DFT results

- Hf2ZrTi2N5 (space group R-3m), +1.5% uniaxial strain along [0001]: WC density of states within about 0.2 eV of the Fermi level 0.398 states/eV per atom
- ZrMo2N3 (space group Immm, no. 71): r2SCAN density of states within about 0.2 eV of the Fermi level 0.471 states/eV per atom
- In4N2PSb (space group Cm, no. 8), (001) in-plane biaxial strain of -1%: PBEsol density of states within about 0.2 eV of the Fermi level 0.185 states/eV per atom, energy relative to the unstrained cell 1.036 meV/atom, mean in-plane stress, positive in tension -0.790 GPa
- NbRuCoAl (space group P4mm, no. 99), (001) in-plane biaxial strain of -2.4%: r2SCAN density of states within about 0.2 eV of the Fermi level 0.859 states/eV per atom, mean Fermi velocity 2.740 10⁵ m/s, mean in-plane stress, positive in tension -6.889 GPa
- TaIrCo2 (space group P4/mmm, no. 123), [110]–[001] shear strain: +1.12%: PBEsol density of states within about 0.2 eV of the Fermi level 0.823 states/eV per atom, mean Fermi velocity 3.053 10⁵ m/s, energy relative to the unstrained cell 1.029 meV/atom, shear stress 2.318 GPa
- CoNiSi4 (space group P4/mmm, no. 123), under uniaxial strain of +2% in the [001] direction: PBEsol density of states within about 0.2 eV of the Fermi level 0.207 states/eV per atom
- GaS (gallium(II) sulfide) (space group P6_3/mmc, no. 194), starting from the NiAs-type structure: LDA density of states within about 0.2 eV of the Fermi level 0.273 states/eV per atom, mean Fermi velocity 8.541 10⁵ m/s, energy relative to the P63/mmc structure 201.1 meV/atom
- CoCuSi2 (space group Pmn21), on the lattice of CoAuSi2: PBE density of states within about 0.2 eV of the Fermi level 0.480 states/eV per atom